Computed values

formula, symmetry, functional, result
ScNiPdGa, "F4̄3m, cubic", r2SCAN meta-GGA, bulk elastic modulus 143 GPa
La₃Th₂UN₆, "C2/m, monoclinic", r2SCAN meta-GGA, formation energy -1.67 eV/atom